Simulation summary

| crystal | space group | theory | result |
|---|---|---|---|
| C₉H₈N₂S₅ | P1̄, no. 2 | r2SCAN+rVV10 | electron density of states mass 8.8 m_e; effective density of conduction states at 300 K 6.5e+20 per cm³; distance to the next conduction band 0.23 eV; hole mass 7.6 m_e; hole density of states mass 9.8 m_e; effective density of valence states at 300 K 7.7e+20 per cm³ |
| Ag₃Cr(NH₃)₆(CN)₆·2H₂O | P1̄, no. 2 | r2SCAN+rVV10 | elastic constant (C11) 25.6 GPa; elastic constant (C12) 18.7 GPa; elastic constant (C13) 16.7 GPa; elastic constant (C22) 32.4 GPa; elastic constant (C23) 17.4 GPa; elastic constant (C33) 31.6 GPa |
| Au₅AlBi | P4/mmm, no. 123 | r²SCAN | absorption of a small sphere in water (400 to 700 nm) 19 μm²/μm³; absorption of a small sphere in water (700 to 1350 nm) 2.3 μm²/μm³ |
| Cu₃GeSe₃S | Cm, no. 8 | r²SCAN | nearest neighbours (Cu–S) 2.25 Å; nearest neighbours (Ge–S) 2.29 Å; nearest neighbours (Cu–Se) 2.38 Å |